Calculated properties

crystal & system & method & remark & activation energy (E$_{a}$) relative to the adsorbed reactant state [eV] \\
\hline
reaction Co(tmeda)Cl2* → Co(CH3N(CH3)CH2CHN(CH3)CH3)Cl2* + H* on Si-terminated CoSi2(111) precovered with 8.1 H per nm² & 1.49 nm² cell, tmeda: tetramethylethylenediamine & r2SCAN+rVV10//rev-vdW-DF2 & the same calculation in rev-vdW-DF2 missed its lab check on clean surfaces' barriers; an adsorbed state may be short-lived; it may split as it lands; the layer has a lower arrangement that the search missed; the barrier may be too low, as DFT didn't follow the whole path & 2.07 \\